crystal	case	theory	remark	result
Cl_i defect in amorphous In-Ga-Zn oxide, cation ratio In:Ga:Zn = 1:4:1	mean over sites, Fermi level at the conduction band minimum, against ½Cl2	HISS	a learned potential made the glass; not checked against measurements	energy of formation for charge state -1 -1.54 eV
adsorbed CH2CH2I on Rh(111) with preadsorbed I at 5.0 atoms/nm²	1.01 nm² cell	RPBE//rev-vdW-DF2	the same calculation in rev-vdW-DF2 missed its lab check on clean surfaces; an adsorbed state may be short-lived	formation energy E_f with respect to gaseous CH4, HI and H2 3.43 eV